DFT-r2SCAN gives the point defect Al_B (site 3 of 4) in monoclinic NiCo₂FeB₄ [Pm, monoclinic] (1/16 substitution) a ΔE_sub of 2.23 eV.

DFT-r2SCAN predicts that S substituting for O in CuBiO2 [Immm] (1 in 16) has a ΔE_sub of 2.12 eV.

optB86b-vdW predicts that the point defect Br_Se (site 2 of 3) in a sheet of PtHf₂Se₃Te₃ (1/9 substitution) (remark: doubtful: it includes the strain energy of another functional's geometry) has a ΔE_sub of -0.85 eV.

DFT-PBEsol predicts that the point defect Y_Pu in tetragonal PuGe₃ [P4/mmm, tetragonal] (1/8 substitution) has a ΔE_sub of 0.43 eV.

r2SCAN+SOC predicts that Ge substituting for Ga in Pt2AgGa [P4/mmm] (1 in 8) has a ΔE_sub of 1.03 eV.

BEEF-vdW gives the point defect Cd_Ga (3-fold site) in monoclinic Ga₂B₅N₆As [Cm, monoclinic] (1/6 substitution) (remark: doubtful) a ΔE_sub of 2.50 eV.

DFT-PBEsol gives the point defect Cu_Ru in cubic Ni₇Ru [Fm3̄m, cubic] (1/4 substitution) a ΔE_sub of -0.81 eV.

DFT-PBEsol gives the point defect Hg_In (next to 2 N) in orthorhombic In₅NAs₄ [Imm2, orthorhombic] (1/15 substitution) (remark: doubtful: it relaxed to a cell whose proportions differ from the given one's by over 8%) a ΔE_sub of 1.14 eV.

DFT-r2SCAN gives Sn substituting for Ga (10-fold site) in MoGa5 [C2/c] (1 in 30) a ΔE_sub of 1.15 eV.

DFT (LDA) gives As substituting for Sb in Ga4SnSb2Se [I-42m] (1 in 10) (remark: doubtful: it includes the strain energy of another functional's geometry) a ΔE_sub of -0.36 eV.

SG4 predicts that the point defect Cl_F (site 3 of 4) in monoclinic TiInTlF₆ [Cm, monoclinic] (1/24 substitution) (remark: doubtful: it includes the strain energy of another functional's geometry) has a ΔE_sub of 2.09 eV.

TM predicts that the point defect As_Sn in černýite (CCdTS) (1/4 substitution) (remark: doubtful: it includes the strain energy of another functional's geometry) has a ΔE_sub of 1.72 eV.

vdW-DF2 gives the point defect Bi_Po in cubic La₄PoTe₃ [Pm3̄m, cubic] (1/4 substitution) (remark: doubtful) a ΔE_sub of 0.17 eV.

DFT-r2SCAN predicts that Zn substituting for Au in La3Au3Sb4 [I-43d] (1 in 12) (remark: doubtful) has a ΔE_sub of 0.99 eV.

DFT (LDA) predicts that the point defect Ga_In (site 3 of 4) in monoclinic Al₄In₄P₇As [Pm, monoclinic] (1/8 substitution) (remark: doubtful: it includes the strain energy of another functional's geometry) has a ΔE_sub of -0.36 eV.

DFT-r2SCAN predicts that the point defect Sb_Nb in hexagonal MoNbSe₂Te₂ [P6̄m2, hexagonal] (1/4 substitution) (remark: doubtful: it includes the strain energy of another functional's geometry) has a ΔE_sub of 3.46 eV.

DFT-HSE06 gives the point defect Ta_Mg in rhombohedral La₂MgGeO₆ [R3̄, rhombohedral] (1/4 substitution) a ΔE_sub of 4.77 eV.

DFT-r2SCAN gives the point defect Zn_Ag (site 3 of 6) in trigonal CuAg₂ [P3m1, trigonal] (1/24 substitution) a ΔE_sub of -0.14 eV.

DFT-HSE06 gives Sb substituting for Cu in NaTl3Cu4Te2O12 [C2/m] (1 in 8) (remark: not the ground state; doubtful: it includes the strain energy of another functional's geometry) a ΔE_sub of 1.32 eV.

DFT-HSE06 predicts that the point defect Ag_Si (site 2 of 2) in monoclinic silicon dioxide (SiO₂) [Cc, monoclinic] (1/12 substitution) has a ΔE_sub of 13.73 eV.

PET-MAD-S 1.6 (machine-learned potential) gives the point defect Si_Al (site 2 of 3) in monoclinic Al₃GaInN₅ [Cm, monoclinic] (1/9 substitution) a ΔE_sub of 0.40 eV.

optPBE-vdW gives the point defect Ta_Mo (site 2 of 2) in triclinic MoNaO₂ [P1̄, triclinic] (1/8 substitution) (remark: doubtful: it includes the strain energy of another functional's geometry) a ΔE_sub of -0.92 eV.

BEEF-vdW gives the point defect In_Al (9-fold site) in tetragonal Al₃Ru [P4₂/mnm, tetragonal] (1/24 substitution) (remark: doubtful: it includes the strain energy of another functional's geometry) a ΔE_sub of 0.84 eV.

PET-OMAD-S (machine-learned potential) gives Si substituting for P (site 2 of 4) in InAl7P4As4 [Pm] (1 in 16) a ΔE_sub of 2.06 eV.

PET-OMat-S (machine-learned potential) predicts that the point defect Bi_Ge in orthorhombic copper germanium sulfide (Cu₂GeS₃) [Imm2, orthorhombic] (1/5 substitution) has a ΔE_sub of 0.56 eV.

SOGGA gives Na substituting for Ca in Ca3AlO [Pm-3m] (1 in 24) (remark: doubtful) a ΔE_sub of 1.20 eV.

r2SCAN+rVV10 predicts that the point defect Pt_Cu in tetragonal Al₂CuPd [P4/mmm, tetragonal] (1/8 substitution) (remark: doubtful) has a ΔE_sub of -1.67 eV.

DFT-PBEsol predicts that the point defect Hf_Ta in monoclinic Mo₂W₃Ta₂ [C2/m, monoclinic] (1/8 substitution) has a ΔE_sub of 0.64 eV.

optPBE-vdW predicts that the point defect Rh_Sn in orthorhombic strontium orthostannate (Sr₂SnO₄) [Cmce, orthorhombic] (1/4 substitution) (remark: doubtful: it includes the strain energy of another functional's geometry) has a ΔE_sub of 3.01 eV.

DFT-HSE06 predicts that the point defect Hf_La in monoclinic Al₃LaO₆ [C2/c, monoclinic] (1/4 substitution) has a ΔE_sub of 3.42 eV.

DFT-HSE06 predicts that the point defect Al_Ga (site 1 of 3) in monoclinic Ga₃InAs₄ [Pm, monoclinic] (1/12 substitution) has a ΔE_sub of -0.34 eV.

DFT-HSE06 predicts that the point defect Ag_Pd (13-fold site) in tetragonal Pd₃Ge [I4/mcm, tetragonal] (1/24 substitution) has a ΔE_sub of 0.87 eV.